compound & space group & case & theory & result \\
\hline
HfCu2 & P6/mmm & +1.5% biaxial strain in the (0001) plane & HSEsol & lowest zone-centre optic mode frequency (negative when imaginary) 113.1 cm^-1 \\
Al2SiS & I-42d, #122 & -1% [100] uniaxial strain & DFT (r2SCAN) & lowest zone-centre optic mode frequency (negative when imaginary) 127.8 cm^-1; average κ_L at 300 K 24.54 W/m-K; phonon thermal conductivity κ_ph in the plane normal to c at 300 K 24.67 W/m-K; lattice contribution to the c-axis thermal conductivity at 300 K 24.28 W/m-K; directionally averaged lattice thermal conductivity at 300 K without isotope scattering 24.72 W/m-K \\
HfTi3Ge2C6 & P3m1 & - & PET-MAD-S 1.6+D3(BJ) (machine-learned potential) & lowest zone-centre optic mode frequency (negative when imaginary) 50.24 cm^-1; average κ_L at 300 K 46.01 W/m-K; phonon thermal conductivity κ_ph in the plane normal to c at 300 K 63.12 W/m-K; lattice contribution to the c-axis thermal conductivity at 300 K 11.78 W/m-K; directionally averaged lattice thermal conductivity at 300 K without isotope scattering 58.99 W/m-K \\
HfTa2CN2 & Immm, #71 & - & PET-OMat-S (machine-learned potential) & lowest zone-centre optic mode frequency (negative when imaginary) 95.66 cm^-1 \\
Sc2SnTe4 & Cmmm, #65 & - & DFT (PBEsol) & lowest zone-centre optic mode frequency (negative when imaginary) 49.37 cm^-1 \\
Zn3ScAlS6 & R3m, #160 & - & PET-OMAD-S+D3(BJ) (machine-learned potential) & lowest zone-centre optic mode frequency (negative when imaginary) 39.54 cm^-1 \\
YPb2 & Cmcm & -1.5% biaxial strain in the (100) plane & DFT (PBEsol) & lowest zone-centre optic mode frequency (negative when imaginary) 37.82 cm^-1 \\
Rh2MgIn & P4/mmm, #123 & - & PET-OMat-S (machine-learned potential) & lowest zone-centre optic mode frequency (negative when imaginary) 128.0 cm^-1 \\
Bi4Te4SeS & P2/m & - & DFT (LDA) & lowest zone-centre optic mode frequency (negative when imaginary) 41.13 cm^-1 \\
Ba3Y & P-6m2, #187 & - & hybrid DFT (HSE06) & lowest zone-centre optic mode frequency (negative when imaginary) 20.38 cm^-1 \\
TiTaNb2Mo4 & R-3m & - & PET-MAD-S 1.6 (machine-learned potential) & lowest zone-centre optic mode frequency (negative when imaginary) 110.9 cm^-1 \\
stannic oxide (SnO2) & Pnma, #62 & constrained to the PbO2 lattice & hybrid DFT (HSE06) & lowest zone-centre optic mode frequency (negative when imaginary) -69.06 cm^-1 \\
CuAsS & P-3m1, #164 & - & hybrid DFT (HSE06) & lowest zone-centre optic mode frequency (negative when imaginary) 54.21 cm^-1 \\
SiGe4C & P3m1 & at 4.5 GPa & GFN1-xTB (tight binding) & lowest zone-centre optic mode frequency (negative when imaginary) 39.39 cm^-1 \\
MgScIrSn & F-43m & - & DFT (r2SCAN) & lowest zone-centre optic mode frequency (negative when imaginary) 118.0 cm^-1; average κ_L at 300 K 4.308 W/m-K; directionally averaged lattice thermal conductivity at 300 K without isotope scattering 4.343 W/m-K \\
LaRhSi & P4/nmm, #129 & constrained to the CaRhSi lattice & DFT (PBEsol) & lowest zone-centre optic mode frequency (negative when imaginary) 93.18 cm^-1 \\
KBaAs & F-43m, #216 & - & WC & lowest zone-centre optic mode frequency (negative when imaginary) 106.2 cm^-1 \\
In4GaAs4Sb & R3m, #160 & constrained to the In4GaP4Sb lattice & SevenNet-l3i5 (machine-learned potential) & lowest zone-centre optic mode frequency (negative when imaginary) 13.75 cm^-1 \\
V4CoZn & P4/mmm, #123 & - & DFT (PBEsol) & lowest zone-centre optic mode frequency (negative when imaginary) 80.07 cm^-1 \\
PdTeSe & P2_1/c, #14 & -0.8% [010] uniaxial strain & r²SCAN+rVV10 & lowest zone-centre optic mode frequency (negative when imaginary) 36.15 cm^-1 \\
Sc2S & P4/nmm, #129 & (100)-plane biaxial strain: +1.5% & DFT (PBEsol) & lowest zone-centre optic mode frequency (negative when imaginary) 90.82 cm^-1 \\
LiSbTe2 & R-3m & - & PET-OMAD-S+D3(BJ) (machine-learned potential) & lowest zone-centre optic mode frequency (negative when imaginary) 67.69 cm^-1 \\
CaPdAg4 & F-43m, #216 & (111)-plane biaxial strain: -0.5% & DFT (r2SCAN) & lowest zone-centre optic mode frequency (negative when imaginary) 34.09 cm^-1 \\
Al5As4Sb & I-4, #82 & +1.6% [001] uniaxial strain & DFT (PBEsol) & lowest zone-centre optic mode frequency (negative when imaginary) 94.99 cm^-1; average κ_L at 300 K 35.50 W/m-K; phonon thermal conductivity κ_ph in the plane normal to c at 300 K 35.50 W/m-K; lattice contribution to the c-axis thermal conductivity at 300 K 35.49 W/m-K; directionally averaged lattice thermal conductivity at 300 K without isotope scattering 35.81 W/m-K \\